Computed values

The (010) surface of Fe2Pd7 in Fmmm (11.3 Å film) was studied in DFT-PBEsol, where its electronic density of states near the Fermi level (within about 0.2 eV) equals 0.907 states/eV per atom, its spin polarization around the Fermi energy equals -44.28 % and its highest spin magnetic moment among all atomic sites equals 3.260 μ_B. monoclinic La2Fe2P2N(110) in C2/m (slab thickness = 3.5 Å) was studied in DFT-HSE06, where its electronic density of states near the Fermi level (within about 0.2 eV) equals 0.318 states/eV per atom. tetragonal TiNiCu2(101) in P4/nmm (slab thickness = 8.8 Å) was studied in DFT-HSE06, where its electronic density of states near the Fermi level (within about 0.2 eV) equals 0.405 states/eV per atom. Within BEEF-vdW, orthorhombic PdIrTe3(010) in Cmc21 (slab thickness = 10.4 Å) is found to have an electronic density of states near the Fermi level (within about 0.2 eV) of 0.709 states/eV per atom. orthorhombic MnFe2Co(110) in Pmm2 (slab thickness = 7.9 Å) was studied in DFT-PBEsol, where its electronic density of states near the Fermi level (within about 0.2 eV) equals 1.219 states/eV per atom, its spin polarization around the Fermi energy equals 11.60 % and its highest spin magnetic moment among all atomic sites equals 3.386 μ_B. The (001) surface of Hf2Ta2C3 in C2/m (10.6 Å film) was studied in SCAN+rVV10, where its electronic density of states near the Fermi level (within about 0.2 eV) equals 0.459 states/eV per atom. The (11-20) surface of WMoCrC3 in P3m1 (5.7 Å film) was studied in DFT-HSE06, where its electronic density of states near the Fermi level (within about 0.2 eV) equals 0.372 states/eV per atom. rhombohedral RuNi2Cu2(10-11) in R-3m (slab thickness = 4.4 Å) was studied in DFT-PBEsol, where its electronic density of states near the Fermi level (within about 0.2 eV) equals 1.388 states/eV per atom. orthorhombic Ti3GeC(110) in Cmcm (slab thickness = 9.1 Å) was studied in vdW-DF2, where its electronic density of states near the Fermi level (within about 0.2 eV) equals 0.877 states/eV per atom. Within WC, hexagonal CrAl3 in P63/mmc is found to have an electronic density of states near the Fermi level (within about 0.2 eV) of 0.443 states/eV per atom, a spin polarization around the Fermi energy of 0.39 % and a highest spin magnetic moment among all atomic sites of 2.350 μ_B. Within SG4, rhombohedral AgCu8(10-11) in R-3 (slab thickness = 3.8 Å) is found to have an electronic density of states near the Fermi level (within about 0.2 eV) of 0.327 states/eV per atom. Within BEEF-vdW, monoclinic Ca2Pt2In(100) in C2/c (slab thickness = 14.5 Å) is found to have an electronic density of states near the Fermi level (within about 0.2 eV) of 0.482 states/eV per atom. Within DFT-HSE06, a (100) slab of ScRhPtIn (around 11 Å in thickness) is found to have an electronic density of states near the Fermi level (within about 0.2 eV) of 0.304 states/eV per atom. monoclinic Rb2VSe5(001) in C2 (slab thickness = 14.8 Å) was studied in GAM (remark: not the ground state), where its electronic density of states near the Fermi level (within about 0.2 eV) equals 0.298 states/eV per atom, its spin polarization around the Fermi energy equals -3.03 % and its highest spin magnetic moment among all atomic sites equals 0.012 μ_B. Within HSE03, trigonal La3Bi2Se(10-10) in P-3m1 (slab thickness = 15.7 Å) is found to have an electronic density of states near the Fermi level (within about 0.2 eV) of 0.377 states/eV per atom. tetragonal Y2PdGe2(100) in P4/mbm (slab thickness = 13.5 Å) was studied in DFT-r2SCAN, where its electronic density of states near the Fermi level (within about 0.2 eV) equals 0.537 states/eV per atom. Within DFT-r2SCAN, hexagonal La3AuGa3Ge2(10-10) in P-62m (slab thickness = 6.3 Å) is found to have an electronic density of states near the Fermi level (within about 0.2 eV) of 0.332 states/eV per atom. Within r²SCAN+rVV10, hexagonal CaNiSi2(11-20) in P63/mmc (slab thickness = 5.8 Å) (remark: doubtful) is found to have an electronic density of states near the Fermi level (within about 0.2 eV) of 0.587 states/eV per atom. orthorhombic Ta3Al in Cmcm was studied in DFT-HSE06, where its electronic density of states near the Fermi level (within about 0.2 eV) equals 0.321 states/eV per atom. Within DFT (LDA), monoclinic ordered InAs0.6Sb0.4(001) in C2/m (slab thickness = 13.1 Å) is found to have an electronic density of states near the Fermi level (within about 0.2 eV) of 0.463 states/eV per atom. Within GAM, the (001) surface of ScNiAl2 in Cmcm (10.0 Å film) is found to have an electronic density of states near the Fermi level (within about 0.2 eV) of 0.715 states/eV per atom. The (100) surface of SrCuNiP2 in I-4m2 (12.0 Å film) was studied in DFT-HSE06, where its electronic density of states near the Fermi level (within about 0.2 eV) equals 0.280 states/eV per atom. rhombohedral Pt2CuIn4(11-20) in R-3m (slab thickness = 8.6 Å) was studied in DFT-PBEsol, where its electronic density of states near the Fermi level (within about 0.2 eV) equals 0.435 states/eV per atom. Within HISS, tetragonal Sc3CoZn2 in P4/mmm is found to have an electronic density of states near the Fermi level (within about 0.2 eV) of 0.380 states/eV per atom, a spin polarization around the Fermi energy of 16.02 % and a highest spin magnetic moment among all atomic sites of 1.620 μ_B. Within DFT-HSE06, the (110) surface of LaYAgAl in F-43m (5.2 Å film) (remark: doubtful) is found to have an electronic density of states near the Fermi level (within about 0.2 eV) of 0.722 states/eV per atom. Within HSEsol, the (110) surface of MgY3Pd2CuAl2 in Amm2 (7.5 Å film) is found to have an electronic density of states near the Fermi level (within about 0.2 eV) of 0.487 states/eV per atom. trigonal CrMoCN in P3m1 was studied in BEEF-vdW, where its electronic density of states near the Fermi level (within about 0.2 eV) equals 0.402 states/eV per atom. Within DFT-PBEsol, tetragonal SmSF(100) in P4/nmm (slab thickness = 9.6 Å) is found to have an electronic density of states near the Fermi level (within about 0.2 eV) of 2.583 states/eV per atom, a spin polarization around the Fermi energy of 99.76 % and a highest spin magnetic moment among all atomic sites of 5.148 μ_B. A (11-20) slab of IrCo2Ni (around 8 Å in thickness) was studied in DFT-PBEsol, where its electronic density of states near the Fermi level (within about 0.2 eV) equals 1.498 states/eV per atom, its spin polarization around the Fermi energy equals -48.75 % and its highest spin magnetic moment among all atomic sites equals 1.956 μ_B. tetragonal Ba4MgIn(110) in P4/mmm (slab thickness = 9.0 Å) was studied in EV93 (remark: doubtful), where its electronic density of states near the Fermi level (within about 0.2 eV) equals 1.181 states/eV per atom. Within DFT-HSE06, a (001) slab of AuAg4 (around 10 Å thick, {100} surface in the parent cubic setting, substitutional Li on the outermost Ag sites) is found to have an electronic density of states near the Fermi level (within about 0.2 eV) of 0.310 states/eV per atom. trigonal Ca2Cu4SiGe(10-10) in P-3m1 (slab thickness = 10.6 Å) was studied in r²SCAN-L (remark: doubtful), where its electronic density of states near the Fermi level (within about 0.2 eV) equals 0.436 states/eV per atom.